| compound | case | theory | remark | result |
|---|---|---|---|---|
| adlayer of O* on ScSi(010) (Sc/Si termination, c < a < b) | in-plane cell area 1.16 nm² | rev-vdW-DF2 | not checked against measurements; the surface itself rearranges; lies above a mixture of thinner and denser layers in rev-vdW-DF2; the program warned about an electronic state | E_f per adsorbate at 2.6 nm⁻² (average, referenced to O2(g)) -4.14 eV; E_f per adsorbate at 9.5 nm⁻² (average, referenced to O2(g)) -4.23 eV; E_f per adsorbate at 12.0 nm⁻² (average, referenced to O2(g)) -4.29 eV |
| adlayer of EtCp on Al/Ni-terminated NiAl(110) | in-plane cell area 1.64 nm² | optB88-vdW//rev-vdW-DF2 | not checked against measurements; lies above a mixture of thinner and denser layers in rev-vdW-DF2 | E_f per adsorbate at 3.0 nm⁻² (average, referenced to CH4(g) and H2(g)) 6.67 eV |